We ran r2SCAN+rVV10 on dicarbonyl(cyclopentadienyl)(ethyl)ruthenium adsorbed on a full inhibitor layer of aniline (bound by aniline → C6H6N* + ½ H2; 1.9 per nm²) on bare Ru(0001) (1.57 nm² cell) and found that its shortest oxygen–ruthenium distance, from the molecule to the surface is 2.24 Å, its shortest carbon–ruthenium distance, from the molecule to the surface is 1.91 Å, its Ru height of the precursor above the pristine layer's top heavy atom is 0.6 Å and its adsorbate net charge from Bader analysis is -0.98 e.